2H-InAs: calculated and measured properties

Lattice constant a
- calculated, LDA: 4.252 Å
- calculated, r2SCAN: 4.31 Å
- calculated, PBEsol: 4.297 Å
- calculated, HSE06: 4.311 Å
- calculated, PBE: 4.367 Å
- experiment: 4.274 Å (wurtzite)